DFT results

According to r2SCAN-D4/SMD//B3LYP-D4, the aqueous cleavage of the Si-Si bond of SiH(OH)-SiH2 in the ring SiH(OH)(SiH2)4 (a cluster model of amorphous silicon) by F⁻ (3 further explicit waters, etchant at 1 mol/L, associative path) (remark: this method missed its lab check) has a Gibbs free energy of the product complex relative to the separated reactants at 25 °C of -63.9 kJ/mol.
According to ωB97M-V/C-PCM//B3LYP-D4, AcOOH oxidation in aqueous medium of the Ge–Si bond in a cluster mimicking SiGe beneath a native oxide film (Ge(OSiH<sub>3</sub>)<sub>2</sub>(SiH<sub>3</sub>)-SiH<sub>3</sub>) (stepwise oxidative pathway, 1 M etchant, 3 added explicit waters) (remark: this method missed its lab check) has a Gibbs free energy of the product complex relative to the separated reactants at 25 °C of -440.4 kJ/mol.
At the r2SCAN-D4/SMD//B3LYP-D4 level, hydrolytic Si–N scission mediated by aqueous NH<sub>3</sub> in a Si(OH)<sub>3</sub>-NHSiH<sub>3</sub> cluster representing silicon nitride (3 additional explicit water molecules, 1 M etchant, associative mechanism) (remark: this method missed its lab check) shows a Gibbs free energy of the product complex relative to the separated reactants at 25 °C of -28.5 kJ/mol.
According to LC-ωPBE-D3(BJ)/SMD//B3LYP-D4, the aqueous cleavage of the B-N bond of B(NH2)(OH)-NHB(NH2)2 (a cluster model of boron nitride) by F⁻ (3 additional explicit water molecules, 1 M etchant, associative mechanism) (remark: this method missed its lab check) has a Gibbs free energy of the product complex relative to the separated reactants at 25 °C of 36.6 kJ/mol.
At the ωB97M-V/C-PCM//B3LYP-D4 level, the aqueous-phase H<sub>2</sub>O<sub>2</sub> oxidation of the SiH<sub>2</sub>(OH)-SiH<sub>3</sub> cluster model of Si at its Si-Si bond (stepwise oxidative pathway, 1 M etchant, 3 added explicit waters) (remark: this method missed its lab check) shows a Gibbs free energy of the product complex relative to the separated reactants at 25 °C of -524.6 kJ/mol.
According to r2SCAN-D4/SMD//B3LYP-D4, the aqueous cleavage of the Si-Si bond of SiH2(OH)-SiH2BH3⁻ (a cluster model of boron-doped silicon) by OH⁻ (3 further explicit waters, etchant at 1 mol/L, associative path) (remark: this method missed its lab check; continuum solvation is poor at so high a charge) has a Gibbs free energy of the product complex relative to the separated reactants at 25 °C of -105.5 kJ/mol.
According to ωB97M-V/SMD//B3LYP-D4, the aqueous cleavage of the Si-N bond of SiH(NH2)2-NHSiH3 (a cluster model of hydrogen-rich nitride or polysilazane) by F⁻ (3 additional explicit water molecules, 1 M etchant, associative mechanism) (remark: this method missed its lab check) has a Gibbs free energy of the product complex relative to the separated reactants at 25 °C of 3.1 kJ/mol.
At the ωB97M-V/SMD//B3LYP-D4 level, Si–N bond scission by aqueous HF/CH3COOH in the SiN_x model cluster Si(NH<sub>2</sub>)<sub>3</sub>-NHSiH<sub>3</sub> (associative mechanism, 3 additional explicit waters, preformed etchant complex at 1 mol/L) (remark: this method missed its lab check) shows a Gibbs free energy of the product complex relative to the separated reactants at 25 °C of -95.1 kJ/mol.
According to ωB97M-V/SMD//B3LYP-D4, the aqueous cleavage of the Si-O bond of Si(OSiH3)(OH)2-OSiH3 (a cluster model of SiO2) by acid hydrolysis with H3O⁺ (3 further explicit waters, etchant at 1 mol/L, associative path) (remark: this method missed its lab check; probably too high, as the hydronium must stay beside the bond) has a Gibbs free energy of the product complex relative to the separated reactants at 25 °C of 53.7 kJ/mol.
According to LC-ωPBE-D3(BJ)/SMD//B3LYP-D4, aqueous Si-O scission with H<sub>2</sub>O<sub>2</sub> as the etching species (no O-O cleavage, Si(OH)<sub>2</sub>F-OSi(OH)<sub>3</sub> cluster for SiO<sub>2</sub>) (3 additional explicit water molecules, 1 M etchant, associative mechanism) (remark: this method missed its lab check) has a Gibbs free energy of the product complex relative to the separated reactants at 25 °C of 50.7 kJ/mol.
At the PBE0-D3(BJ)/SMD//B3LYP-D4 level, the aqueous cleavage of the Si-O bond of SiF3-OSi(NH2)3 (a cluster model of silicon oxynitride) by acid hydrolysis with H3O⁺ (3 further explicit waters, etchant at 1 mol/L, associative path) (remark: this method missed its lab check) shows a Gibbs free energy of the product complex relative to the separated reactants at 25 °C of -28.8 kJ/mol.
According to PBE0-D3(BJ)/SMD//B3LYP-D4, the aqueous cleavage of the In-O bond of In(OH)2(H2O)-OIn(OH)2(H2O) (a cluster model of In2O3) by H2O2 (keeping its O-O bond) (3 further explicit waters, etchant at 1 mol/L, a path on which the metal first binds the new group) (remark: this method missed its lab check; includes the metal's uptake of water; the metal may hold too few waters; forms with a further bridge, which can be much lower, were left out) has a Gibbs free energy of the product complex relative to the separated reactants at 25 °C of -10.4 kJ/mol.
According to ωB97M-V/C-PCM//B3LYP-D4, the aqueous reaction Si(NH<sub>2</sub>)<sub>2</sub>(OH)-NH<sub>2</sub> + F⁻ (Si–N cleavage, SiN_x cluster model) (3 additional explicit water molecules, 1 M etchant, associative mechanism) (remark: this method missed its lab check) has a Gibbs free energy of the product complex relative to the separated reactants at 25 °C of -1.7 kJ/mol.
According to LC-ωPBE-D3(BJ)/SMD//B3LYP-D4, the Si(OSiH<sub>3</sub>)<sub>2</sub>(SiH<sub>3</sub>)-SiH<sub>3</sub> + HF<sub>2</sub>⁻ reaction in water (Si-Si cleavage, cluster model of Si under native SiO_x) (3 additional explicit water molecules, 1 M etchant, associative mechanism) (remark: this method missed its lab check) has a Gibbs free energy of the product complex relative to the separated reactants at 25 °C of -99.6 kJ/mol.
According to ωB97M-V/SMD//B3LYP-D4, the aqueous cleavage of the Ge-Si bond of Ge(OH)3-SiH3 (a cluster model of SiGe) by OH⁻ (3 further explicit waters, etchant at 1 mol/L, associative path) (remark: this method missed its lab check) has a Gibbs free energy of the product complex relative to the separated reactants at 25 °C of -26.8 kJ/mol.
At the ωB97M-V/SMD//B3LYP-D4 level, the aqueous cleavage of the Si-N bond of Si(NHSiH3)(OSiH3)(OH)-NHSiH3 (a cluster model of silicon oxynitride) by F⁻ (3 further explicit waters, etchant at 1 mol/L, associative path) (remark: this method missed its lab check) shows a Gibbs free energy of the product complex relative to the separated reactants at 25 °C of -1.8 kJ/mol.
According to ωB97M-V/SMD//B3LYP-D4, aqueous-phase scission of the titanium–oxygen bond in Ti(OH)<sub>2</sub>F-OTi(OH)<sub>3</sub> (a molecular model for TiO<sub>2</sub>) by HF (3 additional explicit water molecules, 1 M etchant, pathway in which the metal first binds the incoming group) (remark: this method missed its lab check; includes the metal's uptake of water; the metal may hold too few waters; forms with a further bridge, which can be much lower, were left out) has a Gibbs free energy of the product complex relative to the separated reactants at 25 °C of -7.4 kJ/mol.
According to ωB97M-V/C-PCM//B3LYP-D4, Si-Si bond cleavage in Si(SiH<sub>3</sub>)F<sub>2</sub>-SiH<sub>3</sub> (a cluster model of silicon) by HF<sub>2</sub>⁻ in aqueous solution (3 additional explicit water molecules, 1 M etchant, associative mechanism) (remark: this method missed its lab check) has a Gibbs free energy of the product complex relative to the separated reactants at 25 °C of -137.5 kJ/mol.
According to LC-ωPBE-D3(BJ)/SMD//B3LYP-D4, the aqueous cleavage of the Si-N bond of Si(OH)3-NHSiH3 (a cluster model of silicon nitride) by NH2OH (by its O) (3 further explicit waters, etchant at 1 mol/L, associative path) (remark: this method missed its lab check) has a Gibbs free energy of the product complex relative to the separated reactants at 25 °C of 3.8 kJ/mol.
At the ωB97M-V/SMD//B3LYP-D4 level, the aqueous cleavage of the Si-Si bond of SiH2(OH)-SiH2PH2 (a cluster model of phosphorus-doped silicon) by F⁻ (3 additional explicit water molecules, 1 M etchant, associative mechanism) (remark: this method missed its lab check) shows a Gibbs free energy of the product complex relative to the separated reactants at 25 °C of -62.8 kJ/mol.
According to ωB97M-V/C-PCM//B3LYP-D4, N(CH<sub>3</sub>)<sub>4</sub>⁺-assisted Si–Ge cleavage by aqueous OH⁻ in the Si(GeH<sub>3</sub>)(OH)<sub>2</sub>-GeH<sub>3</sub> model of SiGe (associative mechanism, 3 additional explicit waters, preformed etchant complex at 1 mol/L) (remark: this method missed its lab check) has a Gibbs free energy of the product complex relative to the separated reactants at 25 °C of -116.4 kJ/mol.
According to r2SCAN-D4/SMD//B3LYP-D4, Si–N bond cleavage by aqueous H<sub>2</sub>PO<sub>4</sub>⁻ in the silicon nitride cluster model Si(NH<sub>2</sub>)<sub>3</sub>-NHSiH<sub>3</sub> (3 additional explicit water molecules, 1 M etchant, associative mechanism) (remark: this method missed its lab check) has a Gibbs free energy of the product complex relative to the separated reactants at 25 °C of -31.6 kJ/mol.
At the ωB97M-V/SMD//B3LYP-D4 level, the breaking of the In-O bond in [In(OH)<sub>3</sub>-OSi(OH)<sub>3</sub>]⁻ (a model cluster for indium silicate) by HF in aqueous solution (3 additional explicit water molecules, 1 M etchant, pathway in which the metal first binds the incoming group) (remark: this method missed its lab check; includes the metal's uptake of water; the metal may hold too few waters; forms with a further bridge, which can be much lower, were left out) shows a Gibbs free energy of the product complex relative to the separated reactants at 25 °C of -12.2 kJ/mol.
According to ωB97M-V/SMD//B3LYP-D4, the aqueous cleavage of the Si-O bond of Si(OH)3-OSi(OH)3 (a cluster model of SiO2) by HF (3 further explicit waters, etchant at 1 mol/L, associative path) (remark: this method missed its lab check) has a Gibbs free energy of the product complex relative to the separated reactants at 25 °C of -1.4 kJ/mol.